{"formula": "amorphous SiO2 with 4.1 OH per nm²", "case": "band of the Si-O stretch of OH bonded to Si (mixed with the motion of the slab's own bonds; 3 modes per cell) at the reacting site before the step O-H* + Si(nPr)(OMe)3 → O-Si(nPr)(OMe)2* + MeOH, 1.5 nm² cell", "xc": "rev-vdW-DF2", "remark": "such values missed their lab check in r2SCAN+rVV10; one small patch, and a learned potential made the glass; less sure, as it couples to atoms that were held", "intensity-weighted harmonic frequency ΣI_iω_i/ΣI_i [cm⁻¹]": 922}
{"formula": "Si(001)-(2×1) surface terminated with hydrogen except at the reaction site", "case": "band of the bend of SiH bonded to Ge and two Si (2 modes per cell) at the reacting site after the step GeH4(g) → GeH3* + H* (at the two atoms of one dimer (bare Si and bare Ge)), in-plane cell area of 2.4 nm²", "xc": "GGA-PBEsol", "remark": "the product may have lower forms", "intensity-weighted harmonic frequency ΣI_iω_i/ΣI_i [cm⁻¹]": 585}